Task: estimate the r²SCAN+U result for quadruple perovskite CaCu3Mn4O12.
Answer: ⟨V_Bader⟩(Ca) 10.3 Å3, ⟨V_Bader⟩(Cu) 9.0 Å3, ⟨V_Bader⟩(Mn) 6.6 Å3 and ⟨V_Bader⟩(O) 10.3 Å3

Q: What does DFT-r2SCAN give for Er4Si2O7S3 [I4_1/amd, no. 141]?
A: The ⟨V_Bader⟩(Er) is 13.3 Å3, the ⟨V_Bader⟩(Si) is 2.7 Å3, the ⟨V_Bader⟩(O) is 12.8 Å3 and the ⟨V_Bader⟩(S) is 25.7 Å3.

Task: estimate the DFT-r2SCAN result for 2H-AgGaO2.
Answer: ⟨V_Bader⟩(Ag) 17.8 Å3, ⟨V_Bader⟩(Ga) 7.0 Å3 and ⟨V_Bader⟩(O) 11.5 Å3

Q: What does DFT-r2SCAN give for SrAl2Sn2 [I4/mmm, no. 139]?
A: The ⟨V_Bader⟩(Sr) is 21.4 Å3, the ⟨V_Bader⟩(Al) is 19.3 Å3 and the ⟨V_Bader⟩(Sn) is 36.1 Å3.

Task: estimate the DFT-r2SCAN result for rock-salt InN [Fm-3m].
Answer: ⟨V_Bader⟩(In) 12.2 Å3 and ⟨V_Bader⟩(N) 13.0 Å3

Task: estimate the r²SCAN+rVV10 result for Rb2Au2SnS4 [P-1, no. 2].
Answer: ⟨V_Bader⟩(Rb) 27.5 Å3, ⟨V_Bader⟩(Au) 29.9 Å3, ⟨V_Bader⟩(Sn) 17.6 Å3 and ⟨V_Bader⟩(S) 30.4 Å3

Q: What does r²SCAN+rVV10 give for Cs2LiInCl6 [R-3m, no. 166]?
A: The ⟨V_Bader⟩(Cs) is 36.0 Å3, the ⟨V_Bader⟩(Li) is 3.7 Å3, the ⟨V_Bader⟩(In) is 13.3 Å3 and the ⟨V_Bader⟩(Cl) is 30.7 Å3.

Q: What does DFT-r2SCAN give for Mg2Ti2Pt3 [R3m, no. 160]?
A: The ⟨V_Bader⟩(Mg) is 5.5 Å3, the ⟨V_Bader⟩(Ti) is 10.7 Å3 and the ⟨V_Bader⟩(Pt) is 28.6 Å3.

Q: What does DFT-r2SCAN give for MnCrN2 [I-42d, no. 122]?
A: The ⟨V_Bader⟩(Mn) is 10.4 Å3, the ⟨V_Bader⟩(Cr) is 8.6 Å3 and the ⟨V_Bader⟩(N) is 12.6 Å3.

Q: What does DFT-r2SCAN give for Y6PN2S2 [C2/m, no. 12]?
A: The ⟨V_Bader⟩(Y) is 17.5 Å3, the ⟨V_Bader⟩(P) is 29.0 Å3, the ⟨V_Bader⟩(N) is 17.9 Å3 and the ⟨V_Bader⟩(S) is 25.9 Å3.

Q: What does r²SCAN+rVV10 give for Cs2SnSb2S6 [P-3, no. 147]?
A: The ⟨V_Bader⟩(Cs) is 37.4 Å3, the ⟨V_Bader⟩(Sn) is 14.8 Å3, the ⟨V_Bader⟩(Sb) is 24.3 Å3 and the ⟨V_Bader⟩(S) is 31.1 Å3.

Task: estimate the DFT-r2SCAN result for Y2NiCu3Al4 [P-4m2].
Answer: ⟨V_Bader⟩(Y) 15.8 Å3, ⟨V_Bader⟩(Ni) 21.6 Å3, ⟨V_Bader⟩(Cu) 24.1 Å3 and ⟨V_Bader⟩(Al) 10.8 Å3

Q: What does DFT-r2SCAN give for CaNi5Si2 [Immm, no. 71]?
A: The ⟨V_Bader⟩(Ca) is 12.4 Å3, the ⟨V_Bader⟩(Ni) is 13.6 Å3 and the ⟨V_Bader⟩(Si) is 12.7 Å3.

Task: estimate the DFT-r2SCAN result for Co3Rh4 [I4/mmm].
Answer: ⟨V_Bader⟩(Co) 10.4 Å3 and ⟨V_Bader⟩(Rh) 14.7 Å3

Task: estimate the r²SCAN+rVV10 result for GaAlBr4 [Pnna, no. 52].
Answer: ⟨V_Bader⟩(Ga) 24.5 Å3, ⟨V_Bader⟩(Al) 5.3 Å3 and ⟨V_Bader⟩(Br) 38.4 Å3

Task: estimate the DFT-r2SCAN result for Ta8VGa2 [C2/m].
Answer: ⟨V_Bader⟩(Ta) 17.6 Å3, ⟨V_Bader⟩(V) 12.3 Å3 and ⟨V_Bader⟩(Ga) 17.3 Å3

Task: estimate the DFT-r2SCAN result for YSc2Ga4 [I4/mmm, no. 139].
Answer: ⟨V_Bader⟩(Y) 17.2 Å3, ⟨V_Bader⟩(Sc) 12.2 Å3 and ⟨V_Bader⟩(Ga) 24.4 Å3

Q: What does DFT-r2SCAN give for Hf3AuGa3 [C2/m, no. 12]?
A: The ⟨V_Bader⟩(Hf) is 15.9 Å3, the ⟨V_Bader⟩(Au) is 23.1 Å3 and the ⟨V_Bader⟩(Ga) is 19.1 Å3.

Task: estimate the DFT-r2SCAN result for V4Co2Ir3 [C2/m, no. 12].
Answer: ⟨V_Bader⟩(V) 9.4 Å3, ⟨V_Bader⟩(Co) 11.8 Å3 and ⟨V_Bader⟩(Ir) 18.5 Å3

Task: estimate the DFT-r2SCAN result for Pd2CuZn [P4/mmm].
Answer: ⟨V_Bader⟩(Pd) 16.1 Å3, ⟨V_Bader⟩(Cu) 11.1 Å3 and ⟨V_Bader⟩(Zn) 10.8 Å3

Q: What does DFT-r2SCAN give for Zr2Te [C2/m]?
A: The ⟨V_Bader⟩(Zr) is 20.1 Å3 and the ⟨V_Bader⟩(Te) is 29.8 Å3.

Task: estimate the DFT-r2SCAN result for Rb2BaPt2(CN)8 [P4/mmm, no. 123].
Answer: ⟨V_Bader⟩(Rb) 28.2 Å3, ⟨V_Bader⟩(Ba) 26.4 Å3, ⟨V_Bader⟩(Pt) 20.5 Å3, ⟨V_Bader⟩(C) 10.9 Å3 and ⟨V_Bader⟩(N) 22.2 Å3

Q: What does r²SCAN+U+rVV10 give for CoF2·2H2O [P-1, no. 2]?
A: The ⟨V_Bader⟩(Co) is 9.1 Å3, the ⟨V_Bader⟩(O) is 15.4 Å3, the ⟨V_Bader⟩(H) is 1.6 Å3 and the ⟨V_Bader⟩(F) is 13.4 Å3.

Task: estimate the r²SCAN+U result for V4O5F7 [P1, no. 1].
Answer: ⟨V_Bader⟩(V) 6.8 Å3, ⟨V_Bader⟩(O) 14.7 Å3 and ⟨V_Bader⟩(F) 13.7 Å3